Computed values

r2SCAN+rVV10 gives a Ru atom (bonded to 7 C, and to N and Si of the surface) of intact adsorbed RuCp2 on adsorbate-free β-Si$_{3}$N$_{4}$(0001) (coverage = 0.67/nm2) (remark: the surface is metastable, as it has a lower form; partly dissociated, with a bond stretched by over 18%) a distance from Ru to its nearest bonded C neighbour of 2.14 Å, a longest Ru-C bond distance of 2.45 Å, an adsorbate–surface Ru–N bond length of 2.18 Å, an adsorbate–surface Ru–Si bond length of 2.36 Å and a height relative to the topmost heavy atom of the surface before adsorption of 1.5 Å.